Calculated properties

## surface reaction SiH4_ads → SiH3_ads + H_ads on Mo(110) with 6.2 × 10¹⁴ cm⁻² of preadsorbed Br, lateral cell area: 1.12 nm²
RPBE//rev-vdW-DF2 results
remark: not checked against measurements; an adsorbed state may be short-lived; it may split as it lands
reaction energy relative to isolated adsorbed species, without coadsorbate interactions: -0.80 eV

## CoAl [Pm-3m], freestanding NW (wire axis ∥ [110], D = 1.31 nm), 48 atoms/cell, cell formula Al24Co24
r2SCAN on rescaled PBEsol geometries results
remark: this method missed its lab check on elements' work functions
work function: 4.29 eV

## M-phase (P21/c) ZrO2 (010) film with 6 layers of metal ions and vacuum on both sides, both in-plane lattice parameters strained by +3%, bare faces
one-shot HSE06 on r2SCAN+rVV10 orbitals and geometries results
remark: not checked against measurements; the k-mesh can miss a band edge
EA (bulk band edge, mean of both faces): 3.28 eV

## interstitial Cl in amorphous Ga2O3, charge -1, as a chloride ion, with Cl bonded to Ga at 2.35 Å, Ga at 2.55 Å
r2SCAN results
remark: a learned potential made the glass
maximum harmonic wavenumber ν̃_max of the defect atoms, host held fixed: 309 cm-1
Bader partial charge on that chlorine: -0.67 e

## elementary step cyclo[C(CHCH2)CHCHCHCH]_ads → cyclo[C(CHCH)CHCHCHCH]_ads + H_ads at the Al-terminated RuAl(100) surface
RPBE//rev-vdW-DF2 results
activation energy from the adsorbed reactant: 1.48 eV

## the gas-phase dissociative electron attachment e⁻ + SnF(OH) → Sn(OH)⁻ + F
PBE0-D3(BJ)//ωB97X-D3(BJ) results
remark: not checked against measurements
thermodynamic threshold energy at 0 K: 4.29 eV

## MoOCl4 adsorbed on TiN(111), with a full layer of O in the places of the next N, and H on one O in three, coverage 1.08 per nm², intact
vdW-DF2 results
remark: an idealized termination; a bond of the surface opens
shortest O(adsorbate)-Ti(surface) bond length: 1.95 Å

## cleavage of the free V(SH) cation into V⁺ and a neutral SH fragment
ωB97M-V//ωB97X-D3(BJ) results
remark: not checked against measurements
dissociation energy D_0: 2.75 eV

## α-cristobalite SiO2(101) with single silanols (one OH per surface Si) at 4.9 per nm², reaction O-H* + HfCp2Me2 → O-Hf(C5H5)2Me* + CH4 (first ligand exchange), lateral cell area of 1.63 nm²
r2SCAN+rVV10 results
ZPE(TS) − ZPE(adsorbed state): -0.03 eV
ΔE_ZPE of the TS with respect to the separated reactants: -0.03 eV
ΔZPE_ads before reaction: 0.00 eV
ΔZPE of reaction (separated reactants → separated products): -0.02 eV

## wurtzite Al0.75Sc0.25N doped with 12.5% In on the cation sites, stress-free, one Al30Sc12In6N48 SQS, most favourable unconstrained ferroelectric reversal path identified in a cell of 48 f.u.
r2SCAN results
remark: not checked against measurements
energy barrier for polarization reversal: 77.9 meV per formula unit

## amorphous InGaZnO4, O atom (neighbours Ga at 1.88 Å (which has 4 O), Zn at 2.04 Å (4 O), Zn at 2.04 Å (5 O), In at 2.14 Å (5 O)), defect-free, quenched sample 6, 1 eV broadening, energy scale calibrated to ZnO's measured peak
LAK with a full core hole on r2SCAN geometries results
remark: not checked against measurements; a learned potential made the glass
O K-edge absorption cross section at the 1st of 3 peaks: 1.14 Mb
O K-edge XAS peak cross-section (peak 2 of 3): 0.85 Mb
O K-edge NEXAFS cross section at the 3rd of 3 maxima: 0.35 Mb

## sinoite (Si2ON2), Pd interstitial defect (Pd_i)
DD-RSH-CAM results
remark: a lower state may be missing; this method missed its lab check on levels
0–0 transition energy for electron capture starting from charge state +1: 4.34 eV
Franck–Condon shift for electron capture at charge +1: 1.11 eV
average phonon energy for electron capture in charge state +1: 73 meV
classical barrier height Eb for radiationless electron capture at defect charge +1: 2.37 eV
PL band maximum ħω_max for radiative capture of a CBM electron in charge state +1: 3.24 eV
luminescence band width at 300 K for capture of an electron by the defect with charge +1: 0.71 eV